Calculated properties

HSEsol gives an Y3Sc2(11-20) slab (R-3m) (3.4 Å thick) a density of states within about 0.2 eV of the Fermi energy of 1.714 states/eV per atom. r²SCAN gives the (110) surface of Fe5Co3PdNi (P4mm) (7.6 Å film) a surface energy σ of 2.21 J m-2. r2SCAN+D3(BJ) predicts that a neutral C interstitial in Zr6CO (R32) (32-atom cell, from the pure elements) has a ΔEf of -1.75 eV. r2SCAN+D3(BJ) predicts that a sheet of HfSeH2 (R-3m) (1 layer) has a CBM effective mass of 1.04 m0. r²SCAN gives Ir substituting for Ru in Mn4RuCo3 (Pmmm) (1 in 4) an energy of substitution of -0.84 eV. HSE predicts that an InGeTe3(010) slab (P21/m) (10.6 Å thick) (remark: doubtful: it includes the strain energy of another functional's geometry) has a surface energy σ of 0.24 J m-2. HSE06+D3(BJ) predicts that Zr3S3Se2Te (P3m1) has a B0 of 43 GPa. GGA-PBEsol gives a thin film exposing the (110) face of LaCN2F (approximately 13 Å thick, indexed in the unit cell of the ordered structure) an E_vac − E_VBM of 5.37 eV. HSEsol gives a Ni2Cu(001) slab (C2/c) (10.1 Å thick) (remark: doubtful: the cells may be in different spin or electronic states, so their differences needn't come from the stated change) a density of states within about 0.2 eV of the Fermi energy of 0.233 states/eV per atom, a spin polarisation of the electronic states near the Fermi level of 7.14 % and a largest on-site spin moment of 0.974 μ_B. r²SCAN gives CdSiP2 (I-42d) an εs of 12.1. MS1 gives a neutral native S interstitial in NbSnS2Se2 (P-3m1) (simulation box of 24 atoms) a density of states within about 0.4 eV of the Fermi energy of 0.230 states/eV per atom. r²SCAN predicts that the (0001) surface of Sn (P63/mmc) (7.6 Å film, hydrogen-capped) has an E_vac − E_VBM of 4.80 eV.